At the PBEsol level, rutile-phase TiO2 containing 4 Mg and 8 Sb in place of Ti atoms per 12 formula units (lowest arrangement found, stress-free, space group P42/mnm, the ideal rutile cell's axes a ≤ b, single domain at 0 K and fixed strain) (remark: the same calculation in r2SCAN+rVV10 missed its lab check; undoped rutile TiO2 comes out much too soft) shows an orientationally averaged static dielectric constant of 11.1, an ε_a(0) of 11.9, a zero-frequency dielectric constant for E ∥ b of 11.9 and a c-axis static dielectric constant of 9.50. At the r2SCAN+rVV10 level, t-ZrO2 (P42/nmc) with 3.12% N on the anion sites and 1.56% compensating O vacancies (per O site) (clamped to the polar phase's (001) plane at -2% biaxial strain, in its own lowest orientation, Zr32O61N2 cell) (remark: this method missed its lab check) shows a total energy difference with respect to the Pca2_1 ferroelectric film of -0.3 meV per formula unit. At the HSE06 ΔSCF on r2SCAN geometries level, an O atom (of a hydroxyl; neighbours Ga at 2.00 Å (which has 5 O), Ga at 2.14 Å (6 O), In at 2.32 Å (5 O); H at 0.987 Å; 0.99 Å from the defect) at interstitial H (charge -1; as a hydroxyl; nearest metals Ga at 2.5 Å, Ga at 2.5 Å, Ga at 2.5 Å, Ga at 2.6 Å and In at 2.8 Å) in amorphous In-Ga oxide (In:Ga = 1:2) (remark: a learned potential made the glass; metals trap two of the electrons, and in HSE06 such forms are almost never as stable as charge +1; includes a lasting rearrangement of the glass; without the cell's charged background, about 0.2 eV higher per unit of positive charge) shows an oxygen 1s core-level binding energy minus its mean value in the film without defects of 0.59 eV. According to LC-ωPBE-D3(BJ)/SMD//B3LYP-D4, the aqueous cleavage of the Ti-N bond of Ti(OOH)(OH)2-NHTi(OH)3 (a cluster model of titanium nitride in peroxide) by HF2⁻ (3 further explicit waters, etchant at 1 mol/L, a path on which the metal first binds the new group) (remark: this method missed its lab check; the change with temperature is unreliable; a structure keeps a stray imaginary mode; rough, as its top isn't a saddle; the metal has fewer neighbors than in many solids, so may react far more easily than its film; the metal may hold too few waters; ωB97M-V's barriers on metals are below measured ones; forms with a further bridge, which can be much lower, were left out) has a log10 of the reaction rate per bond in 1/s from the Eyring equation at 80 °C with 1 M etchant of 8.8. According to HSE06 ΔSCF on r2SCAN geometries, amorphous Ga2O3 (defect-free) (remark: such values missed their lab check; a learned potential made the glass) has a shift in the mean O 1s − Ga 2p binding-energy difference vs. crystalline β-Ga2O3, averaged over 8 quenched samples of -0.09 eV, a ΔΔE_B(O 1s − Ga 2p), site mean, relative to crystalline β-Ga2O3, minimum of 8 quenched samples of -0.12 eV, a shift in mean E_B(O 1s) − E_B(Ga 2p) with respect to crystalline β-Ga2O3, largest of 8 quenched samples of -0.03 eV and a 1σ spread of the change in the mean binding energy difference (O 1s − Ga 2p) across 8 quenched samples of 0.03 eV. At the r2SCAN level, diffusion of the interstitial H along the Σ11 (113)[1-10] symmetric tilt grain boundary in L12 Al3Sc (remark: not checked against measurements) shows a migration barrier E_m, [1-10] direction of 0.65 eV, a migration barrier E_m, [33-2] direction of 0.88 eV, a lowest-direction migration energy relative to bulk of 0.49 eV and a migration barrier in the easiest direction minus the bulk's, plus the segregation energy of -0.31 eV. At the r2SCAN level, a Cu-for-Si substitution (Cu_Si) in sinoite (Si2N2O) (charge -3, atom: N with 2 Si at 1.62 to 1.63 Å and 1 Cu at 1.95 Å, 2.0 Å from the defect) shows a ground-state Bader charge of N of -2.22 e and a defect-induced change in the Bader charge on nitrogen of 0.11 e. At the rev-vdW-DF2 level, the elementary step H2O2* → OOH* + H* on the Ir(111) surface precovered by 2.5 Me-amd nm⁻² (1.61 nm² cell, Me-amd: N,N'-dimethylacetamidinate) (remark: this method missed its lab check on clean surfaces' barriers; an adsorbed state may be short-lived) shows an E_TS − E(separately adsorbed products) of 0.54 eV.